Calculated properties

tetragonal K2SiTe4Zn (space group I-42m) by N12 (remark: doubtful) → mean high-frequency relative permittivity 6.702, directionally averaged long-wavelength refractive index 2.589
orthorhombic F4LaLu3Se4 (space group Imm2) by DFT (PBEsol) → mean high-frequency relative permittivity 5.314, directionally averaged long-wavelength refractive index 2.305
rhombohedral B2CaHfO6 (space group R-3c) by r²SCAN+D3(BJ) → mean high-frequency relative permittivity 3.180, directionally averaged long-wavelength refractive index 1.783, double refraction (ne − no) -0.121
monoclinic F4K2O2W (space group C2/m) by DFT (r2SCAN) → mean high-frequency relative permittivity 2.512, directionally averaged long-wavelength refractive index 1.585